Calculated properties

| crystal | symmetry | system | theory | remark | nearest-neighbour Zn–N distance, charge state 0 [angstrom] |
|---|---|---|---|---|---|
| Al7BN8 | Cm | interstitial Zn, an ordered alloy | HSE06 | the guest may have taken a host atom's site; this charge state isn't settled | 1.95 |